Calculated properties

r²SCAN+rVV10 predicts that CdAl$_4$Sb$_4$S [R3m, rhombohedral] has a band-gap shift per unit pressure of 21.6 meV/GPa, a calculated dE_g/d ln V of -1.23 eV, a calculated volume deformation potential of the minimum direct band gap of -1.23 eV and a bulk modulus B of 57.1 GPa.

DFT (r2SCAN) predicts that Ca3Zn8 [Immm] has an imaginary dielectric function ε$_2$ (interband only) at 0.5 eV of 88, an imaginary dielectric function ε$_2$ (interband only) at 0.75 eV of 54, an imaginary dielectric function ε$_2$ (interband only) at 1 eV of 28, an imaginary dielectric function ε$_2$ (interband only) at 1.25 eV of 17, an imaginary dielectric function ε$_2$ (interband only) at 1.5 eV of 13 and an imaginary dielectric function ε$_2$ (interband only) at 2 eV of 8.2.

DFT (r2SCAN) predicts that Ca$_2$NiRh$_4$As$_3$ [P-4m2, tetragonal] has a Ni 3d orbital occupancy per atom of 8.8, an occupied Ni 3d band center relative to the Fermi level of -1.93 eV, a Rh 4d orbital occupancy per atom of 8.4, an occupied Rh 4d band center relative to the Fermi level of -2.95 eV, an As 4s orbital occupancy per atom of 1.6 and an occupied As 4s band center relative to the Fermi level of -12.18 eV.

hybrid DFT (HSE06) predicts that krautite (MnHAsO$_4$·H$_2$O) has a calculated direct gap E$_g$^dir of 4.11 eV.